Computed values

According to HSE, Ba₃Sb₂ (Fddd) has a net spin moment of 0.00 μB/atom.

At the r2SCAN+U level, BiO₁₂SmV₂W₂ (Pc) (remark: 4f moments left out) shows a net spin moment of 0.22 μB/atom.

At the r²SCAN level, Mn₂NbNi₄Sb₄Ti (I4̄) shows a net spin moment of 0.80 μB/atom.

According to r2SCAN+rVV10, Nb₄NiTe₄ (Pbam) (remark: the magnetic order is undecided) has a net spin moment of 0.00 μB/atom.

At the r²SCAN level, Al₂La₈O₅₁W₁₄ (P3̄) shows a net spin moment of 0.00 μB/atom.

At the r²SCAN level, PdZr₃ (Cmcm) shows a net spin moment of 0.00 μB/atom.

According to r2SCAN+rVV10, Be₇Cd₂Te₁₀Zn (C2) has a net spin moment of 0.00 μB/atom.

At the r²SCAN level, AuO₄Pd₃ (Cmmm) shows a net spin moment of 0.00 μB/atom.

At the r2SCAN+U level, Ca₂O₃V (P3̄m1) shows a net spin moment of 0.00 μB/atom.

According to r²SCAN, CN₇Nb₂Ti₆ (Imm2) has a net spin moment of 0.00 μB/atom.

At the r²SCAN level, Ge₃V₅ (P6₃/mcm) shows a net spin moment of 0.20 μB/atom.

According to r2SCAN+rVV10, ZnBe4Te5 (R3m) has a net spin moment of 0.00 μB/atom.

At the rev-vdW-DF2 level, Cs2NaSbCl6 double perovskite (Fm-3m) shows a net spin moment of 0.00 μB/atom.

According to GGA-PBEsol, C₃Si₂Ti₅ MAX phase has a net spin moment of 0.00 μB/atom.

At the r²SCAN level, YMg9 (R-3m) (remark: the magnetic order is undecided) shows a net spin moment of 0.01 μB/atom.

According to r²SCAN, B₂Cs₂O₁₂RbTa₃ (Amm2) has a net spin moment of 0.00 μB/atom.

At the r²SCAN level, GaMoSi (Fdd2) shows a net spin moment of 0.00 μB/atom.

According to HSE, Cs₄Ga₁₂HgP₄Sb₆ (I4̄3m) has a net spin moment of 0.00 μB/atom.

At the r2SCAN+U level, CuErO₂ (R3̄m) (remark: 4f moments left out) shows a net spin moment of 0.00 μB/atom.

At the r2SCAN+rVV10 level, Bi₂₈K₄Pb₁₁Sr₂₈ (P23) shows a net spin moment of 0.00 μB/atom.

According to r²SCAN, SrPb2 (P-3m1) has a net spin moment of 0.00 μB/atom.

According to r2SCAN+U, Cu₂Gd₂O₁₀Sm₂Ti (P2₁) (remark: 4f moments left out) has a net spin moment of 0.00 μB/atom.

According to r²SCAN, H₆KNi₂Sr (Fm3̄m) has a net spin moment of 0.00 μB/atom.

At the r2SCAN+U level, KO₆Sb₂Ta (Pa3̄) shows a net spin moment of 0.00 μB/atom.

At the r²SCAN level, B₂BeC₂ (Pbcn) shows a net spin moment of 0.00 μB/atom.

According to HSE, BiCs₂LiO₃ (Pnma) has a net spin moment of 0.00 μB/atom.

According to LDA, YTiGe (I4/mmm) has a net spin moment of 0.00 μB/atom.

According to r²SCAN, GeLiNaP₂ (P2/m) has a net spin moment of 0.00 μB/atom.

According to HSE, Al₄As₂MnP₂Se (Imm2) has a net spin moment of 0.00 μB/atom.

According to r2SCAN+rVV10, CaGeTe2 (R-3m) has a net spin moment of 0.00 μB/atom.

According to r2SCAN+rVV10, BiHgNaSr (P4₂/mmc) has a net spin moment of 0.00 μB/atom.

At the r²SCAN level, Na4Ga3Si3O12Br (P-43n) shows a net spin moment of 0.00 μB/atom.